Calculated properties

WC-type MoP, (11-20) surface plane, 9.6 Å film by DFT (PBE) (remark: doubtful: it includes the strain energy of another functional's geometry) -> surface energy per unit area 2.39 J/m^2